Q: What does rev-vdW-DF2 give for OH on CH₂CHCH₂-precovered Rh(211) (2.8 CH₂CHCH₂/nm²) (in-plane cell area 1.07 nm²)?
A: The shortest interfacial O–Rh bond, adsorbate O to surface Rh is 2.10 angstrom and the O-H bond length of the adsorbed species is 0.98 angstrom.